Calculated properties

| crystal | space group | case | method | remark | result |
|---|---|---|---|---|---|
| 2H-MoS2 | P6_3/mmc | Cl dopant on a S site, net spin 0 μB at charge +1 and 1 μB at charge 0 | HSE06 | - | (+1/0) charge transition level above the VBM 0.85 eV; (+1/0) charge transition level below the CBM 0.49 eV |
| ferroelectric orthorhombic HfO2 | - | S dopant on an O site, on the 4a site with 3 Hf + 1 O neighbours at a mean 2.21 Å | DD-RSH-CAM | an unsure finite-size correction | (+6/+2) charge transition level above the VBM 2.15 eV; (+6/+2) charge transition level below the CBM 4.97 eV |
| added Ag atom in a-Al2O3 | - | mean over cells' lowest sites | HSE06 on r2SCAN geometries | not checked against measurements; a learned potential made the glass | (+2/+1) charge transition level above the VBM 0.78 eV; (+1/−1) charge transition level above the VBM 4.09 eV |
| cubic ordered ZnSe0.25S0.75 | P-43m | Ni interstitial, an ordered alloy | r2SCAN with HSE06 band edges | a lower state may be missing; less sure for a partly filled d or f shell; the host's gap may be too narrow | (+2/+1) charge transition level above the VBM 0.53 eV; (+2/+1) charge transition level below the CBM 2.51 eV; (+1/0) charge transition level above the VBM 1.54 eV; (+1/0) charge transition level below the CBM 1.50 eV |
| La on Mo's site in free-standing monolayer 2H-MoTe2 | - | - | r2SCAN+rVV10 | such values missed their lab check | (−1/−2) charge transition level above the VBM 1.20 eV; (−1/−2) charge transition level below the CBM -0.02 eV; (-1/-2) transition level referenced to vacuum -3.88 eV |
| single Ni interstitial in a-C:H with 36% H content | - | mean over cells' lowest sites | HSE06 on r2SCAN geometries | not checked against measurements; the glass is a bond-switching model; charge or spin leaves the guest in some cells; an electronic state is unsure; inside a band | (+2/+1) charge transition level above the VBM -1.37 eV |
| Ge4SeS3 | P-1 | interstitial Pt, an ordered alloy | r2SCAN+rVV10 with HSE06 band edges | a lower state may be missing; spin-orbit coupling matters here, and is left out; less sure for a partly filled d or f shell; a charge may not be stable | (+2/0) charge transition level above the VBM 0.29 eV; (+2/0) charge transition level below the CBM 1.33 eV |
| hexagonal GaN | - | Mg dopant on a Ga site neighboring a Li dopant on a Ga site, net spin 1 μB at charge -2 and 0 μB at charge -3 | HSE06 | the pair isn't bound at some charges | (−2/−3) charge transition level above the VBM 1.97 eV; (−2/−3) charge transition level below the CBM 1.25 eV |
| c-BN | - | N on the B site, net spin 0 μB at charge 0 and 1 μB at charge -1 | r2SCAN | this method missed its lab check | (0/−1) charge transition level above the VBM 3.97 eV; (0/−1) charge transition level below the CBM 1.03 eV |
| 4H-SiC | P6_3mc | H interstitial neighboring a vanadium dopant on a Si site, on the hexagonal site of Si, net spin 2 μB at charge 0 and 1 μB at charge -1, in a metastable form at charge 0 | r2SCAN | this method missed its lab check | (0/−1) charge transition level above the VBM 1.44 eV; (0/−1) charge transition level below the CBM 1.17 eV |
| rhombohedral AlF3 | - | Se dopant on a F site | G0W0 from r2SCAN + r2SCAN relaxation energies | an unsure finite-size correction; the carriers may be the host's own; a charge may not be stable; the host's gap may be too narrow; not converged with the cell's size; not checked against measurements | (+5/+4) charge transition level above the VBM 2.03 eV; (+4/+3) charge transition level above the VBM 2.74 eV |
| zircon-type ZrSiO4 | - | Li dopant on a Si site | DD-RSH-CAM | a charge may not be stable | (+2/+1) charge transition level above the VBM 2.44 eV; (+2/+1) charge transition level below the CBM 5.56 eV; (+1/0) charge transition level above the VBM 2.57 eV; (+1/0) charge transition level below the CBM 5.43 eV |